Formula & Symmetry & Case & Functional & Remark & Result \\
\hline
AlMo2Ti2C3 & P3m1 & - & HSE06 & - & density of states within about 0.4 eV of the Fermi level 0.302 states/eV per atom \\
TiS & P63/mmc & - & rMS-RPBEl & - & density of states within about 0.4 eV of the Fermi level 0.584 states/eV per atom \\
Ir4FeLa2Ge3 & P-4m2 & neutral germanium on the iridium site (Ge(Ir)) (site 2 of 3), supercell size: 30 atoms & r2SCAN & not the ground state & density of states within about 0.4 eV of the Fermi level 0.609 states/eV per atom; spin polarisation near the Fermi level -19.47 %; net spin moment of the cell 8.446 μB; largest spin moment on one atom 3.024 μB \\
Al8Rh2Ir & P1 & neutral rhodium on the aluminum site (Rh(Al)) (site 8 of 8), supercell size: 33 atoms & HSE06 & - & density of states within about 0.4 eV of the Fermi level 0.277 states/eV per atom \\
Ti4BTe2 & I4/m & - & LDA & - & density of states within about 0.4 eV of the Fermi level 0.889 states/eV per atom \\
ordered Ge0.4Si0.6C & - & nanosheet & MVS & - & density of states within about 0.4 eV of the Fermi level 0.101 states/eV per atom \\
Rh2Ta & Pnma & - & PBEsol & doubtful: it relaxed to a cell whose proportions differ from the given one's by over 8% & density of states within about 0.4 eV of the Fermi level 0.613 states/eV per atom \\
MoW2NbS8 & Imm2 & bismuth replacing tungsten (Bi(W)), 1 in every 4 substituted & r2SCAN+SOC & - & density of states within about 0.4 eV of the Fermi level 0.357 states/eV per atom \\